Computed values

HISS gives ZrInGa2 [I-4m2, tetragonal] (remark: without LO-TO splitting) a maximum zone-center phonon frequency (no LO-TO splitting) of 231 cm-1.
PET-OMat-S (machine-learned potential) gives ZnPtAs [F-43m] (remark: without LO-TO splitting) a maximum zone-center phonon frequency (no LO-TO splitting) of 149 cm-1.